First-principles data

SiF2(CH3)2(ads) on W(110)
functional: rev-vdW-DF2
d_min(F–W), adsorbate F to surface W: 2.45 Å
C–Si bond distance in the adsorbate: 1.84 Å
longest Si-F bond length in the adsorbate: 1.65 Å

MoF6 on clean monoclinic WO3(001), coverage 0.92 per nm², intact
functional: r2SCAN+rVV10
d_min(F_ads-W_surf): 2.40 Å
largest Δd(Mo-F) on adsorption: 0.061 Å